DFT results

PBEsol on r²SCAN geometries gives Ru-site Se at the energy barrier top for 1/3[-12-10] shear on (10-10) in hexagonal Ru in P6$_3$/mmc (remark: not checked against measurements) a segregation energy at the site closest to the fault plane (negative = bound) of -0.979 eV.

r²SCAN gives Si on N's site at the top of the slip by 1/2[1-10] on (110) in TiN in Fm-3m (remark: not checked against measurements) a segregation energy at the site closest to the fault plane (negative = bound) of -0.978 eV.

r²SCAN predicts that Ag on Re's site at the I2 stacking fault on (0001) in Re in P63/mmc (remark: not checked against measurements) has a segregation energy at the site closest to the fault plane (negative = bound) of 0.112 eV and an E$_{seg}$ at the most stable site near the fault, negative for binding of 0.023 eV.

r²SCAN predicts that Al-site Ru at the energy barrier top for 1/6[11-2] shear on (111) in cubic Al in Fm-3m (remark: not checked against measurements) has a segregation energy at the site closest to the fault plane (negative = bound) of 0.117 eV, an E$_{seg}$ at the most stable site near the fault, negative for binding of -0.058 eV and a change in fault energy per 1% of sites, estimated for a dilute random solid solution of 6.7 mJ/m².